First-principles data

gaseous Co(CO)2(NO)(NH3)⁺, doublet, cation of: amminedicarbonyl(nitrosyl)cobalt
functional: ωB97X-D3(BJ)
largest C-Co-N angle: 109 degrees
N-Co-N angle: 132 degrees